First-principles data

BeInP (P4/nmm) (constrained to the LiBeP lattice) was studied in DFT-PBE, where its density of electronic states g(E) within roughly 0.2 eV on either side of the Fermi level equals 0.428 states/eV per atom.

HfCo2CaO6 (R32) was studied in BLYP (remark: doubtful), where its hole eff. mass (directional harmonic avg.) equals 1.980 m_0.

Ta5Zr3C8 (R-3m) (+1.6% uniaxial deformation along [0001]) was studied in MACE-MPA-0 (machine-learned potential), where its strain-induced change in total energy equals 4.592 meV atom⁻¹ and its applied uniaxial stress (σ > 0 for tension) equals 7.779 GPa.

Within DFT-r2SCAN, cubic PbTiO3 (Pm-3m) (started as Pmmm) is found to have a ρ_calc of 8.230 g/cm³, an average nearest-neighbor distance ⟨d_NN⟩ of 2.133 Å, a lattice parameter a of 3.940 Å and a minimum nearest-neighbour distance for Pb of 2.786 Å. Measurements on it find a = 3.97 Å (cubic). Measurements on PbTiO3 (P4mm) find a density of 7.78 g/cm³ (ceramic).

HfAl2CaO6 (R32) was studied in MACE-MPA-0+D3(BJ) (machine-learned potential), where its atomic volume equals 10 Å^3/atom.

NbSSe (P6_3mc) (external pressure of 1 GPa) was studied in r²SCAN+D3(BJ), where its density of electronic states g(E) within roughly 0.2 eV on either side of the Fermi level equals 0.918 states/eV per atom.

ordered Ga0.5Al0.5Sb (P-4m2) (external pressure of 4 GPa) was studied in revPBE+D3(BJ), where its calculated lowest direct bandgap equals 0.865 eV.

Within DFT-PBE, Zr2Ga (I4/mcm) is found to have a lattice parameter a of 6.714 Å, a c of 5.446 Å, a ρ_calc of 6.824 g/cm³ and an average nearest-neighbor distance ⟨d_NN⟩ of 2.831 Å. When Zr2Ga (I4/mcm) is measured, a = 6.712, c = 5.443 Å (CuAl2 type).